Simulation summary

Task: estimate the PBEsol on HSE06 geometries result for Se on N's site in β-Si3N4 (P63/m) (charge -2, spin 1/2, on the N site with 3 Si at a mean 1.74 Å, about C1 symmetry, nucleus: Si with 3 N at 1.78 to 1.85 Å and 1 Si at 2.45 Å, 3.03 Å from the atom with the most spin) (remark: this charge is never the stable one; the isotropic part lacks core polarization).
Answer: isotropic ²⁹Si hyperfine coupling a -6.47 MHz and axial ²⁹Si hyperfine coupling b (A∥ = a + 2b) -8.02 MHz